Simulation summary

tetragonal Zr₂Pt₂GaBi [#122], N substituting for Bi by HSE => charge-state transition level (-3/-2) referenced to the VBM 0.90 eV, charge-state transition level (-3/-2) under the CBM 0.35 eV, charge-state transition level (-4/-3) referenced to the VBM 1.14 eV, charge-state transition level (-4/-3) under the CBM 0.11 eV
α-V₂O₅, Co substituting for vanadium by r²SCAN+rVV10 with HSE06 band edges => charge-state transition level (-1/0) referenced to the VBM 2.23 eV, charge-state transition level (-1/0) under the CBM 1.04 eV, charge-state transition level (-2/-1) referenced to the VBM 2.54 eV, charge-state transition level (-2/-1) under the CBM 0.73 eV
monoclinic Ca₃HfZr₂N₆ [#12], Ca-site vacancy, site 2a at 0 0 0 by HSE => charge-state transition level (-2/+2) referenced to the VBM 0.11 eV, charge-state transition level (-2/+2) under the CBM 1.31 eV
half-Heusler ScPdSb, H at an interstitial site by HSE => charge-state transition level (-1/0) referenced to the VBM 0.02 eV, charge-state transition level (-1/0) under the CBM 0.45 eV
W2SeS3 [Pm], Se on W's site, site 1a at 0 0 0 by HSE => charge-state transition level (-1/0) referenced to the VBM 0.77 eV, charge-state transition level (-1/0) under the CBM 0.77 eV, charge-state transition level (-2/-1) referenced to the VBM 1.34 eV, charge-state transition level (-2/-1) under the CBM 0.19 eV
orthorhombic Y₂WO₆ [#19], native W interstitial by r²SCAN with HSE06 band edges (remark: further charges may be stable; From another starting structure this defect rearranged the whole cell, so a lower form exists, its energies are upper limits, and its levels may be wrong) => charge-state transition level (+1/+2) referenced to the VBM 3.54 eV, charge-state transition level (+1/+2) under the CBM 1.45 eV, charge-state transition level (0/+1) referenced to the VBM 4.14 eV, charge-state transition level (0/+1) under the CBM 0.85 eV
rhombohedral Y₃InO₆ [#148], native O interstitial by r²SCAN with HSE06 band edges => charge-state transition level (+1/+2) referenced to the VBM 0.09 eV
In₄₀O₆₀ glass (at.%), P substituting for In, mean over sites by r²SCAN (remark: the same calculation in HSE06 failed its lab check; a learned potential made the glass; only 1 of 6 sites gave a value) => charge-state transition level (0/+2) referenced to the VBM 1.77 eV